Computed values

Calculations on Cu on an Al site at the Al-terminated θ-CuAl$_2$(001)/Ta-terminated WC-type TaN(0001) coincidence interface (antisite coverage of 1 per 1.08 nm², lattice matching 3:15 (surface cells), θ = 15°, ε(TaN) = 0.1%, -3.7%) with r2SCAN (remark: this method missed its lab check; an idealized interface, with no sites tried inside the TaN; the host has moments that may be an artifact; the conductor would break within itself first; the fracture surfaces are metastable) yield a Rice–Wang change in the work of separation per antisite atom on the CuAl$_2$ fracture surface (negative if embrittling) of -0.58 eV and a ΔW$_{sep}$ per area (antisite on the CuAl$_2$ fracture surface) of -0.09 J m-2. Calculations on a substitutional Pd impurity at a lattice site 2.4 Å beneath the (111) surface of Al with BEEF-vdW on rescaled rev-vdW-DF2 geometries (remark: the same calculation in rev-vdW-DF2 missed its lab check on pure metals) yield an E$_{sub}$ (Pd replacing Al, solid Pd and Al as references) of -1.37 eV and a segregation energy relative to the equivalent site 4.7 Å below the surface (negative if this site is favored) of 0.03 eV. Calculations on the gas-phase dissociative electron attachment e⁻ + SbH(tBu)2 → SbH(tBu)⁻ + tBu with PBE0-D3(BJ)//ωB97X-D3(BJ) (remark: not checked against measurements) yield a minimum energy thermochemically required for the reaction at 0 K of 0.74 eV. With harmonic transition-state theory on optB88-vdW//rev-vdW-DF2, we obtain for the reaction Al(N(CH3)2)2(CH3O)* → Al(N(CH3)2)(CH3O)* + N(CH3)2* on Al-terminated D023-ZrAl3(110) (remark: the same calculation in rev-vdW-DF2 missed its lab check on barriers) a log10 of the forward rate coefficient in s⁻¹ at 200 °C of 6.1, a log10 of the forward rate coefficient in s⁻¹ at 300 °C of 7.6, a log10 of the forward rate coefficient in s⁻¹ at 400 °C of 8.6, a base-10 logarithm of the per-site reverse rate constant in s⁻¹ at 300 °C and unit coverages of 6.9 and a reactive sticking coefficient at 300 °C (log10) of 0.0. Calculations on silicon-doped zinc blende ZnO, 4.17% of cation sites, with vacancy compensation on 4.17% of cation sites (fully relaxed, single Zn$_{44}$Si$_2$O$_{48}$ SQS) with r²SCAN+rVV10 yield an average Bader charge of Si of 3.29 e, an average Bader charge of Zn of 1.28 e and an average Bader charge of O of -1.31 e. With rev-vdW-DF2//r²SCAN+rVV10, we obtain for the reaction Br(g) → Br(surface) on bare Pd(111) following bromine adsorption, 5.1 × 10¹⁴ cm⁻² Br added (simulation cell with a 0.79 nm² cross-section parallel to the surface) (remark: r2SCAN+rVV10 missed its lab check; its electronic state is in doubt; r2SCAN+rVV10's magnetism here may be an artefact) a mean ΔE$_{rxn}$ from zero up to this coverage of -3.05 eV. Calculations on a C atom (bonded to 2 H and 2 C) of intact adsorbed EtCOOH on Ir(111) surface with a 1/4 ML (2×2) oxygen overlayer in fcc hollow sites (adsorbate coverage of 0.98 per nm²) with RPBE ΔSCF on r²SCAN+rVV10 geometries (remark: not checked against measurements; at best metastable, as a reacted form is lower; the hole is probably overscreened in this small cell) yield a core-level C 1s binding-energy shift (relative to C bonded to 2 H and 2 C in gaseous EtCOOH, after adding the adsorbate-free surface's work function) of -0.42 eV. With harmonic transition-state theory on r²SCAN+rVV10//rev-vdW-DF2, we obtain for the reaction HCO* → CO* + H* on Al/Cu-terminated η2-CuAl(001) (axes b < c < a) (remark: the same calculation in rev-vdW-DF2 missed its lab check on barriers) a log10 of the forward rate coefficient in s⁻¹ at 200 °C of 5.5, a log10 of the forward rate coefficient in s⁻¹ at 300 °C of 7.0, a log10 of the forward rate coefficient in s⁻¹ at 400 °C of 8.1 and a base-10 logarithm of the per-site reverse rate constant in s⁻¹ at 300 °C and unit coverages of 11.5. With HSE06, we obtain for a Bi-on-Al substitution in normal spinel magnesium aluminium oxide (Δμ$_i$ = 0 for all elements, relative to the elemental phases) (remark: not checked against measurements) a formation energy (E$_F$ = E$_g$/2) of 8.43 eV, a most stable charge state with the Fermi level at midgap of 0.00 e, an energy of formation for net charge +2 with the electron chemical potential at the VBM of 3.30 eV, an energy of formation for net charge +1 with the electron chemical potential at the VBM of 5.78 eV, an energy of formation for net charge 0 with the electron chemical potential at the VBM of 8.43 eV and an energy of formation for net charge -2 with the electron chemical potential at the VBM of 20.80 eV. Calculations on the Hf PKA in hafnium(IV) oxide (monoclinic (baddeleyite), β = 99° with a < b < c, 7-coordinated by O, N = 192, T = 0 K, recoil direction d = [-1 -0.09 0.02], 47° from the direction to a bonded neighbour, 0.8 Å miss distance from the O atom 3.5 Å ahead) with r²SCAN molecular dynamics yield a maximum displacement of the primary knock-on atom after a recoil of 11.9 eV of 1.58 Å, a maximum displacement of the primary knock-on atom after a recoil of 14.3 eV of 1.98 Å, a maximum displacement of the primary knock-on atom after a recoil of 17.2 eV of 2.39 Å, a maximum displacement of the primary knock-on atom after a recoil of 20.6 eV of 2.66 Å, a maximum displacement of the primary knock-on atom after a recoil of 24.8 eV of 2.91 Å and a maximum displacement of the primary knock-on atom after a recoil of 29.7 eV of 3.16 Å. Calculations on the reaction SiH2Cl* → SiHCl* + H* (decomposition of an adsorbed fragment; the group's H moves to a surface Si atom that is two bonds from its site) at the two atoms of one dimer (Si-SiH2Cl and Si-Cl) on otherwise bare Si(001)-(2×1) strained +1.5% in plane (cell cross-section 2.44 nm² parallel to the surface) with r²SCAN+rVV10 (remark: not checked against measurements; a bare dimer is flat rather than buckled in some state; on this stretched face a flat dimer may be lower; the reference surface relaxed to a lower form) yield a reaction energy to the product, at the best site found of -0.93 eV. With r2SCAN, we obtain for an O atom (bonded to 3 Ga; 2.60 Å from the defect) at an O vacancy holding two H (charge 0; as two H on metals; the missing O was bonded to 3 Ga; nearest metals Ga at 1.9 Å, Ga at 2.2 Å, Ga at 2.6 Å, Ga at 2.7 Å and Ga at 2.9 Å) in amorphous Ga$_2$O$_3$ (a-Ga$_2$O$_3$) (remark: not checked against measurements; a learned potential made the glass; with the core hole its sign may differ) an O 1s BE shift (initial state only) vs. mean O BE of the defect-free film of 0.82 eV and an initial-state chemical shift of the O 1s XPS binding energy from the same atom's defect-free value of 0.53 eV. Calculations on [Ge(C$_9$H$_6$NO)(OH)$_4$]⁻(aq) (octahedral, singlet, ligand bound by 1 phenolic O and 1 ring N; ligand, in any protonation state: 8-hydroxyquinolinate) with ωB97M-V/SMD//B3LYP-D4 with no outer waters yield a Wiberg bond order between Ge and the ligand's phenolic O of 0.44, a Wiberg index of the bond between germanium and the ligand's endocyclic nitrogen of 0.36, a min. Ge–O(hydroxo) Wiberg bond order (WBO) of 0.58 and a WBI_max(Ge–OH) of 0.61. With r²SCAN+rVV10, we obtain for the reaction Ta-O + H2S → Ta-SH + H-O of one molecule with one Ta-O bond in non-crystalline Ta$_2$O$_5$ (single reaction site picked for a low TS: breaking bond 2.01 Å, first shell of attacked Ta 5 O, first shell of leaving O 3 Ta, angles to the bond at leaving atom 100° and 141°) (remark: a learned potential made the glass; the attacked bond doesn't fully break; the product is barely a minimum) a computed zone-center band gap of the transition-state supercell of 2.85 eV and a computed Γ-point electronic gap of the cell in the reaction's final state of 2.71 eV. With CCSD(T)//ωB97X-D3(BJ), we obtain for gas-phase abstraction from WO$_2$Cl$_2$ by GeH$_3$ to form WO$_2$Cl and GeH$_3$Cl (remark: the same calculation in ωB97M-V missed its lab check on transition metals' reaction enthalpies; strong spin-orbit coupling is left out) a ΔH$_r$(T = 298 K) of 36.1 kJ/mol. Calculations on a surface Ti atom (bonded to H and 8 Si, and to Si of the adsorbate; 0.1 Å below the adsorbate-free surface's top heavy atom) beside intact adsorbed SiH2(NHtBu)2 on bare C54-TiSi2(001) (coverage 0.64 per nm²) with RPBE ΔSCF on r²SCAN+rVV10 geometries (remark: its lab check passed, but had no case like this; the thin slab distorts; the surface is metastable, as it has a lower form; its calibration, in a metal, may not carry over; at best metastable, as a reacted form is lower) yield a Ti 2p3/2 core-level binding energy (CLBE, Fermi-level reference, aligned to one measured peak) of 453.78 eV. With PBEsol ΔSCF on r²SCAN+rVV10 geometries, we obtain for a surface Ga atom (bonded to 4 O, and to O of the adsorbate; 2.3 Å below the adsorbate-free surface's top heavy atom) beside the adsorbed product of the step O-SnMe(NMe2)2* + H2O → O-SnMe(NMe2)(OH)* + HNMe2 (earlier: SnMe(NMe2)3 binds at O-H and loses NMe2 as HNMe2) on amorphous InGaZnO$_4$ bearing 6.9 OH groups per square nanometer (adsorbate coverage of 0.86 per nm²) (remark: its lab check passed, but had no case like this; one small patch, and a learned potential made the glass; the surface is metastable, as it has a lower form; its calibration, in a metal, may not carry over; the product may have lower forms) a Ga 2p3/2 binding energy (referenced to the vacuum level of the adsorbate-free surface, calibrated to one measured line) of 1121.98 eV. With BEEF-vdW on rev-vdW-DF2 geometries, we obtain for an ordered monolayer of the alkene C10H20 (Ge-H* + R-CH=CH2 → Ge-CH2CH2R*, R = octyl) on Ge(111) with every atop Ge site capped by one H atom (2-molecule cell, 4.81 molecules/nm²) (remark: this kind of calculation missed its lab check; such changes were mostly too negative) a coating-induced vacuum level shift without band bending of -0.89 eV. Calculations on an S-decorated regular Si-Si bond near the Si$_4$O$_5$N$_2$/Si(001) interface (distance from interface 2 into the amorphous Si$_4$O$_5$N$_2$: 0.1 Å) with HISS (remark: one site in one model; a lower state of another sort isn't counted; the passivant doesn't stay bonded at the defect; includes a wider rearrangement of the stack; not checked against measurements) yield a passivation reaction energy (negative if exothermic) exchanging atoms with orthorhombic S8 (Fermi level at mid-gap of Si) of -0.83 eV and a defect passivation reaction energy from H$_2$S evolving H$_2$, exothermic negative, E$_F$ at midgap of Si of -0.33 eV. With rev-vdW-DF2, we obtain for an ordered monolayer of the thiol C12H23F3S (R-SH → RS* + ½ H2, R = 12,12,12-trifluorododecyl) on bare Pt(111) (3.75 molecules per nm², 1 per cell) (remark: not checked against measurements) a reaction energy per molecule relative to the uncoated surface and gas-phase molecules (negative = favorable) of -2.63 eV, an area-normalized reaction energy with respect to the uncoated substrate and the vapor (negative values favorable) of -9.9 eV/nm² and a work function Φ of the uncoated substrate of 5.97 eV. With r²SCAN+rVV10 with HSE06 band edges, we obtain for an Ag-on-In substitution in indium monoantimonide (remark: an unsure finite-size correction; spin-orbit coupling matters here, and is left out; less sure for a partly filled d or f shell; a charge may not be stable; this method missed its lab check) an ε(-1/-2) − E$_v$ of 0.30 eV and an E$_c$ − ε(-1/-2) of 0.06 eV. Experimentally, InSb (F-43m) has a defect level above the valence band of 50 meV (for Ag, acceptor, second level (doubly ionized)) and a defect level above the valence band of 0.022 eV (for Ag, double acceptor, shallower level). With HSE06 (relaxed in HSE06), we obtain for one H substituting for O in amorphous In-Ga-Sn oxide (In:Ga:Sn = 1:1:1) (site average) (remark: a learned potential made the glass; not checked against measurements) a reaction energy of H$_2$ gas with the vacancy to fill it, per H atom, charge 0 empty and +1 filled, Fermi level at the conduction band edge (CBM), negative if favorable of -0.21 eV and a reaction energy of H$_2$ gas with the vacancy to fill it, per H atom, charge +2 empty and +1 filled, Fermi level at the conduction band edge (CBM), negative if favorable of -0.17 eV. With r²SCAN+rVV10, we obtain for the band of the O-H stretch of hydrogen-bonded OH bonded to three Al (one mode per cell) at the reacting site after the step O-SiMe3* + AlMe3 → O-AlMe2* + SiMe4 (earlier: SiMe3(NMe2) binds at O-H and loses NMe2 as HNMe2) on surface-hydroxylated α-Al$_2$O$_3$(0001) with bridge-bonded OH at an areal density of 15.3 nm⁻² (cell covering 1.4 square nanometres) (remark: not checked against measurements; the product may have lower forms) an integrated IR absorption intensity per cell, polarised along the surface normal of 7.3 km/mol. With ωB97M-V/SMD//B3LYP-D4, we obtain for the aqueous oxidation of the Ge-Si bond of Ge(SiH3)(OH)2-SiH3 (a cluster model of SiGe) by H2O2 with NH3 (3 further explicit waters, etchant at 1 mol/L, its parts already together, multistep oxidation) (remark: this method missed its lab check; the change with temperature is unreliable; ωB97M-V's barriers for Ge and SiGe are far above those from measured etch rates) an effective activation Gibbs energy at 80 °C (maximum rise above the lowest preceding minimum, reactants included) of 59.5 kJ/mol and a per-bond log10 TST rate (rate in s⁻¹) for 1 M preassociated etchant at T = 80 °C of 4.1. With TASK on r²SCAN geometries, we obtain for GaAlAs2 (P-4m2) with Be on 12.5% of the Al sites (1.4×10²¹ cm⁻³) (ordered alloy, periodic array of neutral dopants, at the undoped r2SCAN lattice, no spin-orbit coupling) (remark: not checked against measurements) a Fermi level position below the VBM in a rigid-band model of the undoped host with the same number of holes of 0.296 eV and a rigid-band density of states at the Fermi level of the undoped host at the same hole concentration of 7.4e+21 per eV per cm³. Calculations on antipolar orthorhombic (Pbca) ZrO2 with Ge on 6.25% of the cation sites and Sn on 6.25% of the cation sites (stress-free, one quasi-random Zr28Ge2Sn2O64 cell) with r2SCAN (remark: not checked against measurements) yield a smallest pseudocubic lattice constant of 5.035 Å, an intermediate pseudocubic lattice constant of 5.080 Å and a max(a$_{pc}$, b$_{pc}$, c$_{pc}$) of 5.235 Å. Calculations on a Si-on-Hf antisite defect in hafnium(IV) silicate (I4$_1$/amd) (overall spin moment 2 μB when the defect charge is +2, 1 μB when it is +1) with DD-r²SCAN (remark: the same atoms are lower as another defect) yield an ε(+2/+1) − E$_v$ of 1.16 eV and an E$_c$ − ε(+2/+1) of 7.43 eV. With r²SCAN on HSE06 geometries, we obtain for an Al-on-Zr substitution paired with an Y-on-Zr substitution in ordered Hf$_{0.5}$Zr$_{0.5}$O$_2$ (Pc) (polar orthorhombic phase, Hf and Zr in alternate (001) planes, charge -1, spin 1/2, about C1 symmetry, nucleus: Zr with 7 O at 2.06 to 2.25 Å, 3.6 Å from the atom with the most spin) (remark: this charge is never the stable one; the isotropic part is numerically unsure by about 3 MHz; the isotropic part lacks core polarization; in a test radical the isotropic part was over 25% off the all-electron value) an isotropic ⁹¹Zr HFCC of 5.34 MHz. With RPBE, we obtain for S diffusion along the Ir(111)/O-terminated α-quartz SiO$_2$(0001) coincidence interface (13:4 lattice match, 13.9° rotation, strains of -0.4% and -0.4% in SiO$_2$) (remark: the same calculation in r2SCAN missed its lab check; an idealized interface) an energy difference between substitutional S and the most stable state of S there of 0.42 eV, a ΔE(S_Ir–V_Ir) vs. the lowest-energy S configuration there of 0.00 eV and a relative energy of the S interstitial or interstitialcy, referenced to the most stable S state there of 0.21 eV. With ωB97M-V/C-PCM//B3LYP-D4, we obtain for the reaction SiF$_3$-SiH$_2$F + OH⁻ (Si-Si cleavage, aqueous, Si cluster model) (explicit solvation by 3 further H2O, 1 mol dm⁻³ etchant, by an associative mechanism) (remark: this method missed its lab check; the change with temperature is unreliable) a log10 of the reaction rate per bond in 1/s from the Eyring equation at 80 °C with 1 M etchant of 1.6. Calculations on a Cl atom (bonded to 3 Co of the surface; one of 2 alike) of reacted WCl6 (split into Cl4W (on Co) and 2 × Cl (on Co)) on bare Co(0001) (coverage 1.19 per nm²) with RPBE ΔSCF on r²SCAN+rVV10 geometries (remark: its lab check passed, but had no case like this; other products may be lower) yield a Cl 2p3/2 core-level binding energy (CLBE, Fermi-level reference, aligned to one measured peak) of 198.62 eV. With binary-encounter-Bethe (BEB) theory on G0W0 levels//ωB97X-D3(BJ), we obtain for gaseous CI (name: iodomethylidyne radical) (remark: not checked against measurements) a σ$_{ion}$ (total, electron impact, 70 eV) of 7.20 Å², a σ$_{ion}$ (total, electron impact, 100 eV) of 6.69 Å², a σ$_{ion}$ (total, electron impact, 200 eV) of 4.96 Å², a σ$_{ion}$ (total, electron impact, 500 eV) of 2.76 Å² and a σ$_{ion}$ (total, electron impact, 1000 eV) of 1.64 Å².